Simulation summary

Ni at the (11-24)[1-100] symmetric tilt grain boundary in hcp Ru, substituting for Ru, 1.55 solute atoms per nm² by r2SCAN -> nearest-neighbor Ni-Ru distance (shortest) 2.31 Å, net Bader charge of the Ni solute atom -0.02 e, expansion normal to the boundary relative to the clean boundary -0.04 Å